Simulation summary

Within transition-state theory on rev-vdW-DF2//r2SCAN+rVV10 (no better than guessing on published processes), the initial uptake of HfCl4 after the inhibitor 3-hexyne (100 Pa; a layer with a one-molecule gap in each cell wherever it stays) on bare Cu(111) versus amorphous HfO2 with 6.7 OH per nm² (precursor at 10 Pa) (remark: this method missed its lab check on sticking probabilities; first steps on ideal surfaces, not a film's selectivity; one patch of a glass that a learned potential made; the limits are for a further step that takes 1 s or no time; this approach missed its lab check on selectivity; uptake on HfO2 may be too high) is found to have a lower limit of log10 of the uptake-rate ratio Cu(111)/HfO$_{2}$ at 150 °C of -8.8, a lower limit of log10 of the uptake-rate ratio Cu(111)/HfO$_{2}$ at 350 °C of -11.1, an upper bound for the uptake rate on Cu(111) relative to that on HfO$_{2}$, as log10, at 150 °C of 0.0 and an upper bound for the uptake rate on Cu(111) relative to that on HfO$_{2}$, as log10, at 350 °C of -0.1.